Simulation summary

formula & symmetry & theory & remark & result \\
\hline
CsHgVCl6 & C2 & r²SCAN+U+rVV10 & - & volume 32 Å³/atom \\
IrAsP & P21 & r²SCAN & - & mean electron mass 1.00 m_e \\
La5NiFe4O15 & C2/m & r²SCAN+U & - & net moment 0.0 μB/atom \\
monoclinic GdSbO$_4$ & P2$_1$/c & HSE & - & calculated least direct gap 4.31 eV; calculated band gap with spin-orbit coupling 4.26 eV \\
monoclinic barium erbium gallium oxide Ba$_6$Er$_2$Ga$_4$O$_{15}$ & P2/c & r²SCAN & 4f levels left out & energy above hull 0.0 meV/atom; density 6.41 g/cm³ \\
monoclinic intermetallic Sc$_7$Mg$_5$ & Cm & r²SCAN & - & mean Bader charge (Mg) -0.30 e \\
Hf2Cr2C3 & C2/m & r²SCAN & - & bulk modulus 190 GPa \\
monoclinic C$_{12}$H$_{10}$O$_2$ & P2$_1$/c & HSE & - & calculated band gap 3.3 eV \\